DFT results

RPBE on r2SCAN geometries predicts that interstitial silver diffusion in WSi2 [I4/mmm] (remark: not checked against measurements; may not be converged with the cell's size) has a dissolution energy of Ag at the rate-limiting saddle point (reference: bulk silver) of 9.49 eV.

RPBE on r2SCAN geometries predicts that interstitial ruthenium diffusion in Nb [Im-3m] (remark: not checked against measurements) has a dissolution energy of Ru at the rate-limiting saddle point (reference: bulk ruthenium) of 2.52 eV.

PBEsol on r2SCAN geometries predicts that Cu migration by the interstitial mechanism in Ta [Im-3m] (remark: not checked against measurements) has a dissolution energy of Cu at the rate-limiting saddle point (reference: bulk copper) of 3.81 eV.

RPBE on r2SCAN geometries predicts that interstitial ruthenium diffusion in Hf [P63/mmc] (remark: not checked against measurements; a lower path may be missing) has a dissolution energy of Ru at the rate-limiting saddle point (reference: bulk ruthenium) of 1.84 eV.